At the RPBE level, the Au<sub>3</sub>In layer on the (111) face of silver held at 250 °C and 1 Pa shows a min. ΔE<sub>ex</sub> with the 2nd layer of 0.03 eV, a forward barrier of the O + H step of 0.55 eV and an OH + H activation energy (E<sub>a</sub>) of 0.25 eV.
At the DFT code (PBE) level, the (111) facet of Cu (200 °C, 100 Pa) shows a min. ΔE<sub>ex</sub> with the 2nd layer of 0.00 eV, a forward barrier of the O + H step of 1.13 eV and a base-10 logarithm of the cleaning time in seconds of -0.05.
According to our DFT code (PBE), Pt<sub>3</sub>Sn-covered Ag(111) subjected to +1.5% strain at T = 110 °C has a min. ΔE<sub>ex</sub> with the 2nd layer of 0.22 eV, a metal–CO stretching frequency for on-top CO of 447 cm^-1 and a C–O stretching wavenumber of CO adsorbed at a top site of 2047 cm^-1.
According to our DFT code (PBE), Ir on Ru(0001) at 10000 Pa and 160 °C has a min. ΔE<sub>ex</sub> with the 2nd layer of 0.25 eV, a forward barrier of the O + H step of 0.94 eV and a base-10 logarithm of the cleaning time in seconds of -2.73.
At the VASP (RPBE) level, Pt3Ge/Re(0001) at −1.5% strain, 250 °C shows a min. ΔE<sub>ex</sub> with the 2nd layer of 1.00 eV, an E<sub>ads</sub>(CO) of -0.777 eV, a metal–CO stretching frequency for on-top CO of 411 cm^-1 and a C–O stretching wavenumber of CO adsorbed at a top site of 2066 cm^-1.
At the VASP (RPBE) level, Ni<sub>3</sub>Pd on Ni(111) at 50 °C shows a min. ΔE<sub>ex</sub> with the 2nd layer of 0.60 eV, an E<sub>ads</sub>(CO) of -1.34 eV, a C–O stretching wavenumber of CO adsorbed at a top site of 2037 cm^-1 and a θ(CO) of 0.50 ML.
At the DFT code (PBE) level, Cu<sub>3</sub>Pd on Ni/Cu(111) at a temperature of 150 °C shows a min. ΔE<sub>ex</sub> with the 2nd layer of 0.22 eV, an E<sub>ads</sub>(CO) of -1.39 eV and a C–O stretching wavenumber of CO adsorbed at a top site of 2060 cm^-1.
According to RPBE, Cu<sub>3</sub>Pd/Cu(111) under +1.5% strain at 400 °C and 100 Pa has a min. ΔE<sub>ex</sub> with the 2nd layer of 0.13 eV and a forward barrier of the O + H step of 0.85 eV.
According to VASP (RPBE), Au<sub>3</sub>Pd/Pd/Re(0001) under +2% strain at 150 °C has a min. ΔE<sub>ex</sub> with the 2nd layer of 0.73 eV, an E<sub>ads</sub>(CO) of -0.731 eV, a metal–CO stretching frequency for on-top CO of 385 cm^-1 and a C–O stretching wavenumber of CO adsorbed at a top site of 2069 cm^-1.
At the VASP (RPBE) level, Pt/Ir(111), 40 °C, 10000 Pa shows a min. ΔE<sub>ex</sub> with the 2nd layer of 0.46 eV, a forward barrier of the O + H step of 1.02 eV, an OH + H activation energy (E<sub>a</sub>) of 0.60 eV and a base-10 logarithm of the cleaning time in seconds of 2.57.
According to RPBE, Pt<sub>3</sub>Sn/Ru(0001) under +1.5% strain at 170 °C and 1500 Pa has a min. ΔE<sub>ex</sub> with the 2nd layer of 1.15 eV, a forward barrier of the O + H step of 0.56 eV and an OH + H activation energy (E<sub>a</sub>) of 0.43 eV.
According to RPBE, Pd<sub>3</sub>Ag-covered Rh(111) subjected to +2% strain at T = 180 °C has a min. ΔE<sub>ex</sub> with the 2nd layer of 0.78 eV and an E<sub>ads</sub>(CO) of -1.26 eV.
According to VASP (RPBE), the Pd<sub>3</sub>Zn layer on the (111) face of palladium held at 60 °C and 100 Pa has a min. ΔE<sub>ex</sub> with the 2nd layer of -0.27 eV, a forward barrier of the O + H step of 1.25 eV, an OH + H activation energy (E<sub>a</sub>) of 0.92 eV and a base-10 logarithm of the cleaning time in seconds of 4.17.
According to our DFT code (PBE), Pt<sub>3</sub>Sn-covered Rh(111) subjected to +1.5% strain at T = 250 °C has a min. ΔE<sub>ex</sub> with the 2nd layer of 0.25 eV, a metal–CO stretching frequency for on-top CO of 479 cm^-1, a desorption temperature (T<sub>d</sub>) of 314 K and a θ(CO) of 0.019 ML.
At the RPBE level, Pd<sub>3</sub>Rh/Ir/Pt(111) (ε = +2%) shows a min. ΔE<sub>ex</sub> with the 2nd layer of 0.20 eV and an OH scaling-relation residual of -0.25 eV.
At the VASP (RPBE) level, Pd/Os/Ru(0001) at −0.2% strain, 190 °C shows a min. ΔE<sub>ex</sub> with the 2nd layer of 1.18 eV, an E<sub>ads</sub>(CO) of -1.11 eV, a metal–CO stretching frequency for on-top CO of 428 cm^-1 and a C–O stretching wavenumber of CO adsorbed at a top site of 2063 cm^-1.
According to VASP (RPBE), a surface layer of Cu<sub>3</sub>Rh on the (111) face of rhodium has a min. ΔE<sub>ex</sub> with the 2nd layer of 0.25 eV, an OH scaling-relation residual of -0.13 eV, an overpotential for oxygen electroreduction of 1.36 V and a hydrogen evolution reaction (HER) overpotential of 0.21 V.
According to RPBE, Pt on Ru(0001) at 10000 Pa and 160 °C has a min. ΔE<sub>ex</sub> with the 2nd layer of 0.93 eV, a forward barrier of the O + H step of 0.73 eV and an OH + H activation energy (E<sub>a</sub>) of 0.31 eV.
According to RPBE, Os(0001) at +2% strain, 25 °C, 10000 Pa has a min. ΔE<sub>ex</sub> with the 2nd layer of 0.00 eV and an OH + H activation energy (E<sub>a</sub>) of 0.86 eV.
At the DFT code (PBE) level, the Os<sub>3</sub>Pd layer on the (0001) face of osmium held at 150 °C and 100 Pa shows a min. ΔE<sub>ex</sub> with the 2nd layer of 1.20 eV, an OH + H activation energy (E<sub>a</sub>) of 0.96 eV and a base-10 logarithm of the cleaning time in seconds of 6.64.
At the VASP (RPBE) level, the Pd<sub>3</sub>Pt layer on the (111) face of iridium held at 25 °C and 1 Pa shows a min. ΔE<sub>ex</sub> with the 2nd layer of 0.57 eV, a forward barrier of the O + H step of 1.05 eV, an OH + H activation energy (E<sub>a</sub>) of 0.77 eV and a base-10 logarithm of the cleaning time in seconds of 4.24.
At the RPBE level, Ni<sub>3</sub>Zn/Co/Ni(111) under +2% strain at 210 °C shows a min. ΔE<sub>ex</sub> with the 2nd layer of 0.18 eV and an E<sub>ads</sub>(CO) of -1.45 eV.
According to RPBE, Os/Ru(0001), 85 °C, 100 Pa has a min. ΔE<sub>ex</sub> with the 2nd layer of -0.13 eV, a forward barrier of the O + H step of 1.65 eV and an OH + H activation energy (E<sub>a</sub>) of 0.75 eV.
According to our DFT code (PBE), Os3Ir/Os(0001), 150 °C, 100 Pa has a min. ΔE<sub>ex</sub> with the 2nd layer of 0.66 eV, a forward barrier of the O + H step of 1.55 eV, an OH + H activation energy (E<sub>a</sub>) of 0.69 eV and a base-10 logarithm of the cleaning time in seconds of 4.65.